Calculated properties

| Formula | Symmetry | Theory | Remark | Result |
|---|---|---|---|---|
| rhombohedral Ca2Zn3O5 | R-3m | rigid-ion Morse (force field) | - | arithmetic mean of the Voigt and Reuss shear moduli 72.46 GPa; VRH-averaged elastic modulus E 187.0 GPa; C11 223.8 GPa; C12 113.0 GPa; C13 96.97 GPa; C33 282.1 GPa |
| orthorhombic Li2BaGeSe2S2 | Fmm2 | PET-OMAD-S (machine-learned potential) | - | arithmetic mean of the Voigt and Reuss shear moduli 20.23 GPa; VRH-averaged elastic modulus E 51.34 GPa; ν_VRH 0.269; isotropic aggregate VP 4.020 km s⁻¹; transverse wave speed cT in a polycrystalline solid 2.261 km s⁻¹; Debye temperature ΘD from the average sound velocity 261.9 K |
| rhombohedral CdZn3SeTe3 | R3m | Stillinger-Weber (force field) | - | arithmetic mean of the Voigt and Reuss shear moduli 22.93 GPa; VRH-averaged elastic modulus E 60.09 GPa; C11 83.49 GPa; C12 36.72 GPa; C13 35.90 GPa; C33 91.00 GPa |
| Sn4RuP4 | P1 | PET-MAD-S 1.6 (machine-learned potential) | - | arithmetic mean of the Voigt and Reuss shear moduli 51.67 GPa; VRH-averaged elastic modulus E 129.4 GPa; highest zone-center phonon frequency of the computed cell 380.0 cm^-1; ν_VRH 0.252; isotropic aggregate VP 5.175 km s⁻¹; transverse wave speed cT in a polycrystalline solid 2.980 km s⁻¹ |
| monoclinic Cs2KInI4 | P2/m | PET-OMat-S+D3(BJ) (machine-learned potential) | - | arithmetic mean of the Voigt and Reuss shear moduli 5.17 GPa; VRH-averaged elastic modulus E 13.47 GPa; ν_VRH 0.304; isotropic aggregate VP 2.163 km s⁻¹; transverse wave speed cT in a polycrystalline solid 1.147 km s⁻¹; Debye temperature ΘD from the average sound velocity 104.3 K |
| LuFCl2 | C2/c | GGA-PBEsol | - | arithmetic mean of the Voigt and Reuss shear moduli 25.29 GPa; VRH-averaged elastic modulus E 67.43 GPa; ν_VRH 0.333; isotropic aggregate VP 4.186 km s⁻¹; transverse wave speed cT in a polycrystalline solid 2.095 km s⁻¹ |
| rhombohedral FrKF2 | R-3m | GGA-PBEsol | - | arithmetic mean of the Voigt and Reuss shear moduli 13.41 GPa; VRH-averaged elastic modulus E 34.56 GPa; C11 43.98 GPa; C12 17.81 GPa; C13 20.06 GPa |
| rhombohedral Zr2AgAl3 | R-3m | EAM (force field) | - | arithmetic mean of the Voigt and Reuss shear moduli 31.69 GPa; VRH-averaged elastic modulus E 86.97 GPa; C11 158.4 GPa; C12 94.41 GPa; C13 89.89 GPa; C33 154.2 GPa |
| trigonal Ga2AlPAs2 | P3m1 | PET-OMat-S (machine-learned potential) | - | arithmetic mean of the Voigt and Reuss shear moduli 41.42 GPa; VRH-averaged elastic modulus E 102.9 GPa; C11 129.7 GPa; C12 39.40 GPa; C13 30.55 GPa; C33 137.9 GPa |
| Mg3Hf2Zr4In3 | P-1 | PET-OMAD-S (machine-learned potential) | - | arithmetic mean of the Voigt and Reuss shear moduli 34.99 GPa; VRH-averaged elastic modulus E 91.92 GPa; highest zone-center phonon frequency of the computed cell 267.7 cm^-1; mixing enthalpy with respect to P4/mmm MgZr2In and P4/mmm MgHf2In -1.849 meV/atom; ν_VRH 0.314; isotropic aggregate VP 4.135 km s⁻¹ |
| rhombohedral RuCuBi2O6 | R3 | SevenNet-l3i5 (machine-learned potential) | not the ground state | arithmetic mean of the Voigt and Reuss shear moduli 22.03 GPa; VRH-averaged elastic modulus E 55.75 GPa; C11 128.6 GPa; C12 91.96 GPa; C13 13.00 GPa; C33 22.66 GPa |
| rhombohedral Zn3ScAlS6 | R3m | rVV10 | - | arithmetic mean of the Voigt and Reuss shear moduli 20.91 GPa; VRH-averaged elastic modulus E 56.74 GPa; C11 90.83 GPa; C12 48.06 GPa; C13 53.79 GPa |
| ScMoN3 | Ama2 | PET-MAD-S 1.6 (machine-learned potential) | - | arithmetic mean of the Voigt and Reuss shear moduli 59.99 GPa; VRH-averaged elastic modulus E 157.6 GPa; ν_VRH 0.313; isotropic aggregate VP 6.918 km s⁻¹; transverse wave speed cT in a polycrystalline solid 3.608 km s⁻¹; Debye temperature ΘD from the average sound velocity 508.8 K |
| tetragonal BSi2P | I-42d | PET-OMAD-S (machine-learned potential) | - | arithmetic mean of the Voigt and Reuss shear moduli 83.99 GPa; VRH-averaged elastic modulus E 203.7 GPa; C11 203.4 GPa; C12 77.07 GPa; C13 76.26 GPa; C33 198.1 GPa |
| tetragonal Ga7P2As2Sb3 | I-4m2 | PET-MAD-S 1.6 (machine-learned potential) | - | arithmetic mean of the Voigt and Reuss shear moduli 38.13 GPa; VRH-averaged elastic modulus E 94.45 GPa; C11 117.9 GPa; C12 20.13 GPa; C13 42.42 GPa; C33 96.28 GPa |
| Ti3GeN4O2 | P1 | HSE06 | - | arithmetic mean of the Voigt and Reuss shear moduli 36.31 GPa; VRH-averaged elastic modulus E 97.56 GPa; highest zone-center phonon frequency of the computed cell 912.4 cm^-1; mixing enthalpy with respect to Cmc21 Ge2N2O and Cmc21 Ti2N2O 28.69 meV/atom; ν_VRH 0.343; isotropic aggregate VP 6.890 km s⁻¹ |
| hexagonal La2Cu2GeSn | P-6m2 | PET-OMat-S (machine-learned potential) | - | arithmetic mean of the Voigt and Reuss shear moduli 35.27 GPa; VRH-averaged elastic modulus E 90.52 GPa; C11 135.4 GPa; C12 52.09 GPa; C13 51.13 GPa; C33 75.20 GPa |
| hexagonal Ca3ZnAl3In2 | P-62m | SevenNet-0 (machine-learned potential) | - | arithmetic mean of the Voigt and Reuss shear moduli 18.80 GPa; VRH-averaged elastic modulus E 49.65 GPa; C11 67.92 GPa; C12 34.68 GPa; C13 35.05 GPa; C33 69.37 GPa |
| cubic K2TaBiO6 | Fm-3m | LDA | - | arithmetic mean of the Voigt and Reuss shear moduli 106.4 GPa; VRH-averaged elastic modulus E 261.4 GPa; ν_VRH 0.228; isotropic aggregate VP 6.564 km s⁻¹; transverse wave speed cT in a polycrystalline solid 3.894 km s⁻¹ |
| tetragonal lanthanum orthoantimonate | I4_1/a | MACE-MPA-0 (machine-learned potential) | - | arithmetic mean of the Voigt and Reuss shear moduli 25.88 GPa; VRH-averaged elastic modulus E 72.27 GPa; C11 185.5 GPa; C12 113.2 GPa; C13 75.94 GPa; C33 157.7 GPa |
| Cs2Ca2SbBi | P4mm | GGA-PBEsol | - | arithmetic mean of the Voigt and Reuss shear moduli 9.01 GPa; VRH-averaged elastic modulus E 23.09 GPa; C11 35.98 GPa; C12 5.82 GPa; C13 12.01 GPa |
| tetragonal KAlSiO4 | I-4 | PET-MAD-S 1.6 (machine-learned potential) | - | arithmetic mean of the Voigt and Reuss shear moduli 14.02 GPa; VRH-averaged elastic modulus E 39.08 GPa; C11 129.2 GPa; C12 15.19 GPa; C13 42.56 GPa; C33 93.21 GPa |
| cubic ZnLa3O | Pm-3m | HSE12s | - | arithmetic mean of the Voigt and Reuss shear moduli 36.69 GPa; VRH-averaged elastic modulus E 92.48 GPa; C11 120.6 GPa; C12 36.10 GPa; C44 33.40 GPa; ν_VRH 0.260 |
| orthorhombic Y2Sc2AlN5 | Immm | PET-OMAD-S (machine-learned potential) | - | arithmetic mean of the Voigt and Reuss shear moduli 125.4 GPa; VRH-averaged elastic modulus E 305.6 GPa; ν_VRH 0.219; isotropic aggregate VP 8.315 km s⁻¹; transverse wave speed cT in a polycrystalline solid 4.990 km s⁻¹; Debye temperature ΘD from the average sound velocity 717.3 K |